HSE06 run on triclinic MgNiZn₁₁ [P1̄, triclinic], neutral O interstitial (Oᵢ), 26-atom cell finished: density of electronic states g(E) within roughly 0.4 eV on either side of the Fermi level = 0.233 states/eV per atom
LDA run on tetragonal Zr₈Au [I4/mmm, tetragonal], (1 0 0) surface plane, 19.1 Å film finished: density of electronic states g(E) within roughly 0.2 eV on either side of the Fermi level = 1.322 states/eV per atom
r2SCAN run on hexagonal Hf₃Au₂CuAl₃ [P6̄2m, hexagonal], (101̄0) surface plane, 5.8 Å film finished: specific surface energy = 2.05 J m⁻²
r2SCAN run on orthorhombic PdAg₃ [Pmmn, orthorhombic], (1 0 0) surface plane, 4.7 Å film finished: E_vac − E_F = 4.71 eV
r2SCAN run on cubic Y₃Cu₃Sb₄ [I4̄3d, cubic], Bi-on-Sb substitution (Bi_Sb), 1 in 16 finished: calculated largest spacing between adjacent energy levels near the Fermi level = 0.439 eV, calculated highest occupied to lowest unoccupied eigenvalue gap = 0.439 eV
r2SCAN run on Ti₅WRu₆, (001)-oriented film, about 13 Å thick ({110} on the underlying cubic axes), with Al for the outermost Ru finished: density of electronic states g(E) within roughly 0.2 eV on either side of the Fermi level = 0.473 states/eV per atom
LDA run on CuAl2-type iron digermanide, Pd-on-Ge substitution (Pd_Ge), 1 in 16 (remark: doubtful: it includes the strain energy of another functional's geometry) finished: ΔE_sub = 0.44 eV
r2SCAN run on orthorhombic Zr₄AgAu₃Zn₈ [Imm2, orthorhombic] finished: average bond length from Ag to its 12 closest atoms = 2.885 Å